Simulation summary

PBEsol on HSE06 geometries run on diamond cubic Si (Fd-3m), In on Si's site next to Pt on Si's site, charge 0, spin 1/2, about Cs symmetry, nucleus: Si with 1 Pt at 2.32 Å and 3 Si at 2.34 to 2.39 Å, 4.02 Å from the atom with the most spin, mean of 2 alike finished: spin-up minus spin-down electron count in the atom's Voronoi cell = 0.057 electrons
r2SCAN on PBEsol geometries run on structurally amorphous Ta60Al15N25, melt-quenched (remark: a learned potential made the glass) finished: Fermi-level density of states = 0.43 states/(eV atom)
HSE06+rVV10 on r2SCAN+rVV10 geometries run on single V atom on freestanding 1H-WSe2 monolayer with two adjacent Se column vacancies (four Se atoms missing) (remark: the same calculation in r2SCAN+rVV10 missed its lab check) finished: binding energy at the most stable site, relative to the free atom (positive = bound) = 3.89 eV, energy at the top of the pass-through barrier, relative to the atom far from the sheet = -2.70 eV, energy at the most stable site relative to an adatom on the pristine sheet = -2.67 eV, energy of the penetration transition state referenced to the adatom on the pristine sheet = -1.48 eV
rev-vdW-DF2//r2SCAN+rVV10 run on EtOH adsorbed on Ge(111), with one H on each top Ge atom, coverage 0.80 per nm², intact (remark: not checked against measurements) finished: adsorption energy, defined as E(adsorbate/surface) − E(surface) − E(free adsorbate) = -0.20 eV
r2SCAN+rVV10//rev-vdW-DF2 run on Al/Ru-terminated RuAl(110) surface with adsorbed Al(CH3CH(CH2)CH3)F (remark: the same calculation in rev-vdW-DF2 missed its lab check; the slab's lower magnetic state isn't used) finished: formation energy relative to Al(s), CH4(g), HF(g) and H2(g) = -0.59 eV
r2SCAN+rVV10 run on initially bare NbN(100), after replacing 1.3 N per nm² by 3 Cl each, reaction N(surface) + 3/2 Cl2(g) → 3 Cl(surface) + 1/2 N2(g), 0.78 nm² cell (remark: not checked against measurements) finished: mean reaction energy between zero coverage and this coverage = -5.91 eV
PBEsol ΔSCF on r2SCAN+rVV10 geometries run on surface-fluorinated monoclinic HfO2(001) bearing 7.6 bridging fluorine atoms per square nanometer, surface Hf atom (bonded to 5 O and 2 F, and to O of the adsorbate; 1.3 Å below the adsorbate-free surface's top heavy atom) beside intact adsorbed H2O2, coverage 0.95 per nm² (remark: its lab check passed, but had no case like this; one of several forms of this termination; the surface is metastable, as it has a lower form; its calibration, in a metal, may not carry over; less sure for a transition metal in a compound) finished: Hf 4f7/2 core ionization energy (relative to the vacuum level of the surface with no adsorbate, calibrated using one experimental peak) = 22.64 eV
r2SCAN+rVV10 run on Ir(111) with a (2×2) O adlayer at quarter-monolayer coverage in fcc hollows, band of the bend of OH bonded to two Ir (mixed with the bend of CH bonded to two C and Ru; the lower in wavenumber of 2 such; one mode per cell) at the reacting site after the step RuCp2 → C10H9Ru* + H* (RuCp2 dissociates at a C-H bond of a ring), 1.0 nm² cell (remark: not checked against measurements; the product may have lower forms) finished: IR band intensity per simulation cell (electric field along the surface normal) = 1.9 km/mol
hybrid DFT (HSE06) run on alpha-quartz SiO2 (P3221), Mg on Si's site next to a vacancy of O, net spin 0 μB at charge 0 and 1 μB at charge -1, in a metastable form at charge -1 (remark: one vibration describes it poorly; such values missed their lab check) finished: HR factor, q = 0, starting at the q = -1 geometry = 85, accepting-mode phonon energy ħΩ for charge state 0, along the 0/-1 configuration coordinate = 32 meV, accepting-mode phonon energy ħΩ for charge state -1, along the 0/-1 configuration coordinate = 18 meV, emission bandwidth at 0 K for hole capture by a center of charge -1 = 0.53 eV
LAK on r2SCAN geometries run on amorphous gallium zinc oxide with an atomic Ga:Zn ratio of 1:2, Ga atom (neighbours O at 1.77, 1.78 and 1.80 Å; nearest metal Zn at 3.19 Å; 2.34 Å from the defect) at an O vacancy (charge +1; the missing O was bonded to 3 Ga and 1 Zn; nearest metals Ga at 1.7 Å, Ga at 1.9 Å, Ga at 2.3 Å, Zn at 2.4 Å and Ga at 3.1 Å) (remark: not checked against measurements; a learned potential made the glass; the isotropic part lacks core polarization; this form is never the stable one in HSE06) finished: isotropic component of the ⁶⁹Ga hyperfine coupling tensor = -29.0 MHz, ⁶⁹Ga principal hyperfine coupling (smallest in magnitude) = -24.6 MHz, intermediate-magnitude principal component of the gallium-69 hyperfine interaction = -30.6 MHz, largest-magnitude principal value of the ⁶⁹Ga hyperfine tensor = -31.9 MHz
TASK on r2SCAN geometries run on AlAs (F-43m) with S on 3.12% of the As sites (6.8×10²⁰ cm⁻³), periodic array of neutral dopants, at the undoped r2SCAN lattice, no spin-orbit coupling (remark: the same calculation in HSE06 missed its lab check) finished: Fermi level relative to the valence band maximum = 2.771 eV, m*e,opt = 0.390 m₀, plasma energy Ep without background dielectric screening = 1.55 eV
rev-vdW-DF2 run on the reaction CHCCHCCHO* + O* → CHCCHCCO* + OH* on Rh(100) (remark: not checked against measurements) finished: reaction energy E_rxn, non-interacting separate adsorbates = -0.02 eV
rev-vdW-DF2 run on uncovered (111) face of aluminum, band of the antisymmetric deformation of CH3 bonded to N (mixed with the umbrella of CH3 bonded to N; 15 modes per cell) at the reacting site after the step Hf(NMe2)4 → Hf(NMe2)3* + NMe2*, 1.1 nm² cell (remark: not checked against measurements; the product may have lower forms) finished: IR band intensity per simulation cell (electric field along the surface normal) = 11 km/mol
DFT (r2SCAN) run on amorphous indium zinc oxide with an atomic In:Zn ratio of 5:1, O atom (bonded to 3 In and 1 Zn; 2.96 Å from the defect) at two interstitial H from a split H2 (charge 0; as one H on metal and a hydroxyl; the metals nearest to either H are In at 1.8 Å, Zn at 2.3 Å, Zn at 2.4 Å, In at 2.8 Å and In at 2.8 Å) (remark: such values missed their lab check; a learned potential made the glass) finished: NQCC C_Q for ¹⁷O = 2.45 MHz, η (EFG) = 0.84
DD-PBE0 on HSE06 geometries run on diamond (carbon), Au substitutional, charge 0, spin 3/2, about Td symmetry, nucleus: C with 4 C at 1.52 to 1.55 Å, 3.94 Å from the atom with the most spin, mean of 12 alike finished: isotropic ¹³C hyperfine coupling constant = 11.6 MHz, ¹³C anisotropic hyperfine parameter b (A∥ = a + 2b) = 1.40 MHz, spin-up minus spin-down electron count in the atom's Voronoi cell = 0.032 electrons
r2SCAN with HSE06 band edges run on tetragonal ZrSiO4 (zirconium orthosilicate) (I41/amd), Mo substitutional on Zr, in the growth that favours it most, with chemical potentials relative to the elements of -2.09 eV for Mo and -7.24 eV for Zr (remark: not checked against measurements) finished: E_form at the VBM (q = +2) = -3.36 eV, E_form at the VBM (q = +1) = -1.39 eV, E_form at the VBM (q = 0) = 1.74 eV, E_form at the VBM (q = -1) = 6.13 eV, E_form at the VBM (q = -2) = 13.50 eV, formation energy for EF in the middle of the band gap = 1.74 eV
RPBE run on Mn_Mo substitutional defect at the coincidence-site interface of tetragonal-phase MoSi2(110) and Ti-terminated TiN(111), one solute atom per 0.71 nm², matched at 4:9 surface cells, rotated by 0.1°, TiN strained by 0.9% and 0.6% (remark: not checked against measurements; an idealized interface, with no sites tried inside the TiN) finished: lowest segregation energy, referenced to a substitutional site in bulk MoSi2 (negative values favour segregation) = -0.61 eV
binary-encounter-Bethe (BEB) theory on G0W0 levels//ωB97X-D3(BJ) run on gaseous SnCl2(OH)2, name: dichlorodihydroxotin (remark: not checked against measurements) finished: Maxwell-averaged electron ionisation rate coefficient ⟨σv⟩ at Te = 2 eV = 1.6e-16 m³/s, Maxwell-averaged electron ionisation rate coefficient ⟨σv⟩ at Te = 3 eV = 1.8e-15 m³/s, Maxwell-averaged electron ionisation rate coefficient ⟨σv⟩ at Te = 5 eV = 1.5e-14 m³/s, Maxwell-averaged electron ionisation rate coefficient ⟨σv⟩ at Te = 10 eV = 8.5e-14 m³/s
LAK on r2SCAN geometries run on amorphous multicomponent oxide with In, Ga and Zn cations in a mole ratio of 4:2:3, In atom (neighbours O at 2.02, 2.06, 2.14, 2.15 and 2.25 Å; nearest metal In at 3.26 Å; 4.81 Å from the defect) at an O vacancy with one H 3.5 Å away (charge 0; as H on metal; the missing O was bonded to 1 In, 1 Ga and 2 Zn; the metals nearest to the vacant site are In at 1.7 Å, In at 2.2 Å, In at 2.3 Å, Zn at 2.9 Å and Ga at 3.4 Å) (remark: a learned potential made the glass; this form is never the stable one in HSE06) finished: site-projected s spin magnetisation (PAW sphere) = 0.003 electrons, on-site p spin magnetisation within the PAW radius = 0.002 electrons, nd↑ − nd↓ in the atom's PAW sphere = 0.001 electrons
r2SCAN+rVV10 run on CF2 adsorbed on hydroxylated monoclinic ZrO2(-111), with 2.3 terminal OH, 2.3 bridging OH and 2.3 H2O per nm², coverage 0.75 per nm², reacted: CHF2 (with H from the surface, on O and Zr) (remark: not checked against measurements; other products may be lower) finished: reaction energy for chemisorption from the gas, with reaction at the surface (negative = exothermic) = -3.45 eV
B3LYP-D4/C-PCM run on transition state 2 of the aqueous-phase Zn(OH)(H2O)2-SH + HF reaction (Zn–S scission, cluster model of ZnS), 3 further explicit waters, etchant at 1 mol/L, a path on which the metal first binds the new group; at this point: Zn-S breaks finished: Zn(central)–S(leaving) bond length = 3.200 Å, imaginary frequency magnitude = 72 cm^-1
hybrid DFT (HSE06) run on zinc blende ZnSe, Bi substitutional on Se (remark: spin-orbit coupling matters here, and is left out; the host's gap may be too narrow; not checked against measurements) finished: charge-state transition level (+/0) referenced to the VBM = 0.70 eV, charge-state transition level (+/0) under the CBM = 1.72 eV, charge-state transition level (0/-) referenced to the VBM = 1.25 eV, charge-state transition level (0/-) under the CBM = 1.17 eV
hybrid DFT (HSE06) run on Si on Al's site near the interface of Al2O3 on Si(001), 2.5 Å into the amorphous Al2O3 from interface 2, the lower (001) face of Si against Al2O3, at a site bonded to 4 O, Fermi level at the VBM of Si, against Si and fcc Al (remark: one site in one model; includes a wider rearrangement of the stack; a hybrid's energy for a metal is a doubtful reference; not checked against measurements) finished: defect formation energy E_f for q = +1 = 0.55 eV
r2SCAN+rVV10 run on single Bi adatom at a close-packed step of Cu(100) (remark: this method missed its lab check on barriers) finished: Ea for hopping on the upper terrace = 0.547 eV, migration barrier along the step bottom, by hopping = 0.242 eV, activation energy for hopping down over the step edge, starting at the upper edge = 1.071 eV, Schwoebel barrier for hopping over the step edge (descent saddle less terrace saddle) = 0.488 eV, push-out barrier for step descent, from the upper edge = 0.593 eV, Ehrlich–Schwöbel barrier via atomic exchange (saddle-point energy at the step minus that on the terrace) = 0.009 eV
rev-vdW-DF2 run on pristine (110) face of RuO2, ordered monolayer of the thiol C8H18S (R-SH → RS* + H*, R = octyl, H* on a surface anion), 2.55 molecules per nm², 1 per cell (remark: not checked against measurements; r2SCAN+rVV10's magnetism here may be an artefact) finished: work function of the surface without the monolayer = 5.70 eV
hybrid DFT (HSE06) run on 2H-MoTe2 (P63/mmc), interstitial Pd (remark: a lower state may be missing; a further charge may be stable; this method missed its lab check) finished: only stable charge state = 0.00 e
DD-PBE0 on HSE06 geometries run on wurtzite aluminum nitride (P63mc), Ga–H defect pair (Ga_Al–H_i), charge 0, spin 1/2, about Cs symmetry, nucleus: Ga with 4 N at 1.94 to 1.95 Å, part of the defect, 2.46 Å from the atom with the most spin (remark: this charge is never the stable one; the sign means little, as η is near 1) finished: CQ(⁶⁹Ga) = -3.19 MHz
ωB97M-V/SMD//B3LYP-D4 with 12 explicit outer waters run on the aqueous equilibrium [RuO(OH)4] + C3H4O4 ⇌ [RuO2(C3H3O4)(OH)(H2O)] + H2O, ligand, in any protonation state: malonate (remark: not checked against measurements, and ωB97M-V/SMD's mean absolute error on binding constants is 2.5 log units; a structure keeps a stray imaginary mode) finished: log K at 25 °C = 2.5, standard reaction free energy ΔG° at 25 °C = -14.5 kJ/mol
ωB97X-D3(BJ) run on gaseous PtCpMe3, name: (cyclopentadienyl)trimethylplatinum finished: zero-point vibrational energy = 5.341 eV
transition-state theory on rev-vdW-DF2//r2SCAN+rVV10 run on β-Si3N4(10-10) with 4.5 NH2 and 4.5 NH per nm², etch step (*N)2Si(OH)2 + H2O(g) → (*N)Si(OH)3 + *NH (H2O breaking the Si-N back bond; once the site has reacted with 1 H2O), 1.32 nm² cell (remark: r2SCAN+rVV10 missed its lab check on barriers; a lower path may exist) finished: log base 10 of the number of barrier crossings per second per open site from the gas at 25 °C and 1 Torr = -23.8, log base 10 of the number of barrier crossings per second per open site from the gas at 250 °C and 1 Torr = -12.8, log base 10 of the number of barrier crossings per second per open site from the gas at 600 °C and 1 Torr = -6.9, log10 of the elementary-step rate constant in s⁻¹ from the adsorbed state at T = 25 °C = -23.3, log10 of the elementary-step rate constant in s⁻¹ from the adsorbed state at T = 250 °C = -8.3, log10 of the elementary-step rate constant in s⁻¹ from the adsorbed state at T = 600 °C = -0.3
DFT (r2SCAN) run on magnesium-doped InAlP2 (P-4m2) with [Mg_In] = 1.4×10²¹ cm⁻³ (12.5% of that sublattice), ordered alloy, periodic array of neutral dopants, at the undoped r2SCAN lattice (remark: not checked against measurements) finished: change in the hole Fermi energy due to spin-orbit coupling (measured down from the valence band edge, rigid-band undoped host, same hole count) = 0.026 eV
RPBE run on diffusion of the Si self-interstitial along the coincidence interface of tetragonal MoSi2(110) with Ru(0001), matched at 7:19 surface cells, rotated by 4.2°, Ru strained by 1.6% and 1.3% (remark: the same calculation in r2SCAN missed its lab check; an idealized interface; metastable, as the host can rebuild around the defect; the defect probably lies lower away from the interface) finished: migration barrier in the easiest direction minus the bulk's, plus the segregation energy = -2.11 eV